Calculated properties

Calculations on Ni3CoLa4Ca2 (Cm) with AM05 yield a density of states N(E) averaged over approximately EF ± 0.2 eV of 0.859 states/eV per atom. With r2SCAN+SOC, we obtain for TiLaN2 (R-3m) a cell volume per atom of 13.0 Å³/atom. With r2SCAN, we obtain for Ag2GaBSeS3 (P1) a static dielectric constant of 9.9. With MS-B86bl, we obtain for In3P2 (R-3m) a calculated Eg of 0.00 eV. Calculations on In2AlTe2S2 (Cm) with PET-OMAD-S (machine-learned potential) yield an incompressibility of 41 GPa. With PBEsol, we obtain for TmBi2O4Br (P4/mmm) (-1.5% biaxial strain in the (001) plane) an out-of-plane strain normal to (001) of 1.281 %. Calculations on HfCaNa2Te4 (P2/m) ((001) in-plane biaxial strain of -0.8%) with optB88-vdW yield a calculated direct gap Eg,dir of 0.209 eV. With PBEsol, we obtain for Rb3SeO4H (P-43m) (remark: without LO-TO splitting) a highest-frequency Γ mode without LO–TO splitting of 822 1/cm. With HSE06, we obtain for Ti2Ta2C3 (C2/m) a Debye temperature from elastic wave velocities of 573.9 K. Calculations on Li2BrClF8 (P-4) with r2SCAN (remark: doubtful) yield a hole effective mass mh* harmonically averaged over directions of 5.617 m₀. With HSE06, we obtain for SrCaNCl (R-3m) a cell volume per atom of 21.0 Å³/atom. With SCAN+rVV10, we obtain for Pt3NiCa2 (R-3m) a density of states N(E) averaged over approximately EF ± 0.2 eV of 0.741 states/eV per atom.